DFT results

Task: estimate the SevenNet-l3i5 (machine-learned potential) result for Y2FeAlO6 in #225 (20 GPa).
Answer: volume per atom 9.9 A^3/atom

Task: estimate the GGA-PBE result for Zn2STe in #160.
Answer: volume per atom 24.7 A^3/atom